DFT-r2SCAN run on ordered Mg0.2Hg0.8S0.2Se0.8 (R3m, rhombohedral) (remark: without LO-TO splitting) finished: highest Γ-point phonon frequency = 292 1/cm
MACE-MPA-0 (machine-learned potential) run on TaPtCu (P-6m2) (remark: without LO-TO splitting) finished: highest Γ-point phonon frequency = 235 1/cm
HISS+SOC run on BaSnV2O8 (P-3m1, trigonal) (remark: without LO-TO splitting) finished: highest Γ-point phonon frequency = 1036 1/cm
optB86b-vdW run on zincblende CdSe (F-43m, cubic), [110] axis strained uniaxially by -1.5% (remark: without LO-TO splitting) finished: highest Γ-point phonon frequency = 166 1/cm [measured: unstrained CdSe (zincblende, F-43m): zone-centre TO phonon = 169 cm⁻¹ (300 K)]
DFT-r2SCAN run on La2CN2O2 (P-3m1, trigonal) (remark: without LO-TO splitting) finished: highest Γ-point phonon frequency = 2096 1/cm
DFT-PBEsol run on Sb6GaP4As3 (R3m, rhombohedral), at the lattice parameters of In6GaP4As3 (remark: without LO-TO splitting) finished: highest Γ-point phonon frequency = 278 1/cm
DFT-PBEsol run on HfNi4Pt (F-43m) (remark: without LO-TO splitting) finished: highest Γ-point phonon frequency = 395 1/cm
DFT-PBEsol run on W5Mo4 (C2/m) (remark: without LO-TO splitting) finished: highest Γ-point phonon frequency = 263 1/cm